Crystal & Symmetry & measured & Theory & Elastic Debye temperature θD [K] \\
\hline
tetragonal ScRh2Pt & No. 123 & - & PBEsol & 408.0 \\
orthorhombic Zr3AgAu5Al3 & No. 44 & - & PBEsol & 189.3 \\
WNiIrRh & I-4m2 & - & PBEsol & 418.8 \\
trigonal TiSi3C4 & No. 156 & - & PBEsol & 774.0 \\
rhombohedral AlB5N6 & No. 146 & - & PBEsol & 1540 \\
BeMgSi2As4 & I-42m & - & PBEsol & 381.6 \\
orthorhombic Ag2O3 & No. 43 & - & r²SCAN & 337.9 \\
rhombohedral InAl4P3N2 & No. 160 & - & PBEsol & 463.9 \\
rhombohedral BaPt2In & No. 166 & - & HSE06 & 178.6 \\
rhombohedral Zr5SiN8 & No. 166 & - & PBE0 & 542.1 \\
tetragonal MgZn4Te5 & No. 119 & - & HSE06 & 217.8 \\
PdAl2 & P-62m & - & MEAM (force field) & 363.5 \\
tetragonal Mg2CdHgTe4 & No. 82 & - & HSE06 & 168.6 \\
tetragonal InPO4 & No. 141 & - & PBEsol & 514.5 \\
tetragonal MoNiCu & No. 107 & - & PBEsol & 456.1 \\
orthorhombic TaPd3 & No. 59 & - & PBEsol & 332.7 \\
monoclinic Ga2Te3 & No. 9 & Ga2Te3 (zinc-blende, F-43m): Debye temperature = 245 K (polycrystal, from elastic constants, sound velocities) & PBEsol & 187.5 \\
La2W4Pb3SiC2 & I4mm & - & PBEsol & 290.9 \\
trigonal AuSnSb & No. 156 & - & vdW-DF-cx & 148.2 \\
tetragonal YScIn2N4 & No. 99 & - & HISS & 610.6 \\
orthorhombic IrNiGeSi & No. 31 & - & PBEsol & 412.8 \\
Ca4MgTe4S & Immm & - & SevenNet-l3i5+D3(BJ) (machine-learned potential) & 255.6 \\
orthorhombic LuGeBi & No. 63 & - & PBEsol & 212.4 \\
rhombohedral LuLiSSe & No. 166 & - & PBEsol & 219.2 \\
InB3P2Sb2 & P-4m2 & - & PBEsol & 445.3 \\
monoclinic Al4BAs3Sb2 & No. 8 & - & PET-OMat-S (machine-learned potential) & 357.4 \\
rhombohedral Ca2TlIO6 & No. 146 & - & PBEsol & 314.4 \\
cubic KRbNaInF6 & No. 216 & - & PBEsol & 317.3 \\
BaCuZnSn & R3m & - & PBEsol & 189.8 \\
monoclinic Ag3Tl2BiO6 & No. 12 & - & MACE-MPA-0 (machine-learned potential) & 206.4 \\
triclinic CsAuSe2O8 & No. 2 & - & PBEsol & 152.3 \\
monoclinic AgAlSe2O8 & No. 12 & - & PBEsol & 330.9 \\